{"formula": "Lu₃₁SbO₃₂(O₂)₁₆", "sg": "Cm, No. 8", "xc": "HSE06", "theoretical SOC-corrected band gap [eV]": 4.36}
{"formula": "CoRu₃ intermetallic", "sg": "P6₃/mmc, No. 194", "case": "(202̄1)-oriented surface", "xc": "r²SCAN", "γ_surf [J/m2]": 2.89}